DFT results

We ran r²SCAN molecular dynamics on the recoil ejection of Mo from the surface of initially clean Mo(100) with 5.1 F atoms added per nm² (kick along the outward normal to the Mo atom, which has 9 Mo-Mo and 1 Mo-F bonds to the surface and lies 1.48 Å below the highest atom, 0.79 nm² cell at 0 K, one trajectory after a recoil of 7.082 eV) and found that its vertical rise Δz of Mo at 178.55 fs is 3.51 angstrom and its vertical rise Δz of Mo at 230.73 fs is 4.01 angstrom.